Calculated properties

La2AlSi (space group Pmc21), (010) surface, 6.1 Å film by HISS+SOC => density of states within about 0.2 eV of the Fermi level 0.984 states/eV per atom